r²SCAN run on interstitial H near the interface of amorphous HfO2 on amorphous InGa3Zn2O8, 3.8 Å into the amorphous HfO2 from interface 2, bonded to 1 O at charge +1, bonded to 3 Hf at charge -1 (remark: one site in one model; one charge is only metastable; the same calculation in HSE06 missed its lab check) finished: thermodynamic charge-state transition energy (+1/0) measured from the valence band top of amorphous InGa₃Zn₂O₈ = 4.40 eV
r²SCAN run on near-interfacial V_O defect containing 2 added H atoms, a-Al₂O₃ on a-InGa₃Zn₂O₈, 5.2 Å into the amorphous Al2O3 from interface 1 (remark: one site in one model; the passivant doesn't stay bonded at the defect; the same calculation in HSE06 missed its lab check) finished: thermodynamic charge-state transition energy (+4/+2) measured from the valence band top of amorphous InGa₃Zn₂O₈ = 1.42 eV